Simulation summary

| Crystal | Symmetry | System | Method | Isotropic hyperfine parameter a for ¹¹B [MHz] | Axial part b of the boron-11 hyperfine tensor (where A∥ = a + 2b) [MHz] | ¹¹B quadrupolar coupling constant C$_{Q}$ [MHz] | ∫(ρ↑ − ρ↓) dV over the atom's Voronoi cell [electrons] |
|---|---|---|---|---|---|---|---|
| h-boron nitride | P6$_{3}$/mmc | complex formed by an O substitutional on N and a C substitutional on N ($\mathrm{O_{N}}$–$\mathrm{C_{N}}$), at the measured lattice, charge +1, spin 1/2, about Cs symmetry, nucleus: B with 2 N at 1.43 to 1.44 Å and 1 C at 1.51 Å, 1.51 Å from the atom with the most spin | DD-PBE0 on HSE06 geometries | -19.5 | -1.83 | 4.16 | 0.028 |